Computed values

At the PBEsol+SOC level, the As_Te defect (site 2 of 3) in monoclinic Mg₂Cd₂SeTe₃ (C2, No. 5) (1 in every 12 substituted) (remark: doubtful: the moment doesn't fit the electron count, so bands are partly filled on this k-mesh) shows a net spin magnetic moment per cell of 0.601 μ_B, a maximum spin magnetic moment on a single atom of 0.135 μ_B and a largest magnitude of the atomic orbital moment μ_L of 0.010 μ_B.

At the r²SCAN+D3(BJ)-ATM level, P substituting for O (site 2 of 2) in BeH2O2 (P212121) (1 in 16) shows a theoretical gap between the highest occupied and lowest unoccupied levels of 1.538 eV.

At the HSE06 level, the neutral V_Ga defect (site 5 of 5) in monoclinic Ga₅Al₂P₅As₂ (Cm, No. 8) (relative to the pure elements, supercell of 28 atoms) (remark: doubtful: it includes the strain energy of another functional's geometry) shows a formation enthalpy of 5.44 eV.

At the PBEsol level, a slab cut parallel to the (100) plane of Pt₂AgZn₂ (approximately 7 Å thick, indexed in the ordered unit cell, with Pd on the outermost Pt sites) shows an average distance from each atom to its closest neighbor of 2.603 Å, a thickness t measured between outermost atomic centres of 5.785 Å and a d_NN between a substituted site and the rest of the film of 2.565 Å.

According to LDA, the Rh_Ni defect (14-fold site) in rhombohedral Ti₃Ni₄ (R-3, No. 148) (1 in every 16 substituted) has an average DOS within approximately ±0.4 eV of the Fermi level of 0.901 states/eV per atom.

At the r2SCAN level, the neutral V_Te defect (site 4 of 7) in trigonal ordered ZnSe₀.₁₂₅Te₀.₈₇₅ (P3m1, No. 156) (relative to the pure elements, supercell of 48 atoms) shows a formation enthalpy of 3.58 eV.

According to PBEsol, tetragonal CoNbGe₂ (P4/nmm, No. 129) has an average DOS within approximately ±0.2 eV of the Fermi level of 0.552 states/eV per atom, a Voigt–Reuss–Hill shear modulus of 103.3 GPa, an E_VRH of 258.4 GPa, an elastic constant C11 of 284.1 GPa, an elastic constant C12 of 133.5 GPa and an elastic constant C13 of 115.9 GPa.

According to HSE06, the (0001) surface of Li2ZnSi (P63/mmc) (16.3 Å film) (remark: doubtful: it includes the strain energy of another functional's geometry) has a surface energy of 0.41 J/m^2.

According to PBEsol, tetragonal Rh₂InSn (100) (I4/mmm, No. 139) (6.5 Å thick film) has a workfunction of 4.60 eV.

At the r2SCAN level, a slab cut parallel to the (100) plane of BaMg₂Ge₂ (ca. 9 Å thick, outermost magnesium exchanged for aluminum) shows an average DOS within approximately ±0.2 eV of the Fermi level of 0.382 states/eV per atom.

According to HSE06, monoclinic Ta₂V₄FeIr (Pm, No. 6) has a theoretical bandgap energy of 0.00 eV.

At the r2SCAN level, a neutral In-on-Hf antisite in HfAuIn (I4/mmm) (30-atom cell) shows an average DOS within approximately ±0.4 eV of the Fermi level of 0.346 states/eV per atom.

At the r²SCAN+rVV10 level, the Bi_Hf defect (site 2 of 2) in orthorhombic HfSnO₄ (Pmmm, No. 47) (1 in every 4 substituted) shows a substitution energy of 8.99 eV.

According to LDA, hexagonal Hf₃C (P6₃22, No. 182) has an average DOS within approximately ±0.4 eV of the Fermi level of 0.888 states/eV per atom.

According to r2SCAN, the neutral Hᵢ defect in orthorhombic FrTl₂F₇ (Cmmm, No. 65) (30-atom supercell) has a net spin magnetic moment per cell of 1 μ_B.

According to PET-OMAD-S (machine-learned potential), infinite-layer SrCuO₂ has an incompressibility of 119 GPa.